DFT results

| Crystal | Space group | Case | Method | Remark | Result | observed |
|---|---|---|---|---|---|---|
| Ag5CuLa4 | Amm2 | - | PET-MAD-S 1.6 (machine-learned potential) | without LO-TO splitting | highest zone-center phonon frequency 170 cm⁻¹ | - |
| CuF6Sr | R-3m | - | MS-PBEl | - | density of states within about 0.2 eV of the Fermi level 0.299 states/eV per atom; spin polarisation near the Fermi level 99.96 %; largest spin moment on one atom 0.626 μB | - |
| Ba2NbMoO6 | Fm-3m | at 10 GPa | LDA | not the ground state | largest spin moment on one atom 0.000 μB | - |
| chalcopyrite AgInSe2 | I-42d | +2.4% uniaxial strain along [001], other dimensions held | HSE06 | - | onset of strong absorption (10 per μm) 2.497 eV; reflectance at 589 nm 21.61 %; refractive index at 589 nm 2.698; extinction coefficient at 589 nm 0.304; refractive index at 193 nm 2.195; extinction coefficient at 193 nm 1.453 | unstrained AgInSe2 (chalcopyrite, I-42d): refractive index 2.62 (at 10600 nm) |
| Al2Ga2N3P | R3m | -0.5% biaxial strain in the (0001) plane | r2SCAN | - | strain normal to the (0001) plane 0.205 % | - |
| NbS3SeSn | Pm | - | rev-vdW-DF2 | - | volume 23 Å³ per atom | - |
| AgB2Ba2O6 | C2/m | - | SevenNet-l3i5 (machine-learned potential) | - | shear modulus (Hill average) 17.84 GPa; Young's modulus (Hill average) 48.72 GPa; Poisson's ratio (Hill average) 0.365; longitudinal speed of sound in a polycrystal 4.093 km/s; transverse speed of sound in a polycrystal 1.885 km/s; elastic Debye temperature 256.1 K | - |
| As4B3Ga3Sb2 | P3m1 | -2.4% biaxial strain in the (0001) plane | r2SCAN | - | energy relative to the unstrained cell 14.25 meV/atom | - |
| B2C8CdN8 | P-3m1 | - | MVS | doubtful | hole mass (harmonic mean over directions) 2.206 m_e | - |
| C8H32N4O16P4 | I-4 | at 4 GPa | r2SCAN+D3(BJ) | - | hole mass (harmonic mean over directions) 5.633 m_e | - |
| Ti2Fe2Rh2GaAl | P-4m2 | +2.25% shear strain between [100] and [001] | r2SCAN | - | energy relative to the unstrained cell 2.716 meV/atom; shear stress 2.974 GPa | - |
| Mg5S2SeTe2 | C2/m | - | r2SCAN | - | mean distance from the Mg site to its 6 nearest neighbours 2.790 Å | - |